Calculated properties

Q: What does DFT (LDA) give for wurtzite GaN with B on 8.33% of the cation sites ((0001) film at -1% biaxial strain, one quasi-random Ga44B4N48 cell) (remark: not checked against measurements)?
A: The static permittivity perpendicular to c (at fixed strain) is 9.55 and the static permittivity along c (at fixed strain) is 10.85.

Task: estimate the DFT-PBEsol result for wurtzite-type GaN with antimony substituted on 8.33% of the cation sites (zero external stress, random alloy modelled by one Ga$_{44}$Sb$_{4}$N$_{48}$ SQS) (remark: not checked against measurements; the gap is narrow, which makes responses unsure).
Answer: static permittivity perpendicular to c (at fixed strain) 13.71 and static permittivity along c (at fixed strain) 15.24

Q: What does DFT-r2SCAN give for (Mg, V)-codoped w-AlN with Mg on 16.7% and V on 8.33% of cation sites (zero external stress, random alloy modelled by one Al$_{36}$Mg$_{8}$V$_{4}$N$_{48}$ SQS)?
A: The static permittivity perpendicular to c (at fixed strain) is 9.25 and the static permittivity along c (at fixed strain) is 10.98.

Q: What does DFT-PBEsol give for wurtzite-type GaN with neodymium substituted on 4.17% of the cation sites (zero external stress, random alloy modelled by one Ga$_{46}$Nd$_{2}$N$_{48}$ SQS) (remark: not checked against measurements)?
A: The static permittivity perpendicular to c (at fixed strain) is 10.64 and the static permittivity along c (at fixed strain) is 11.83.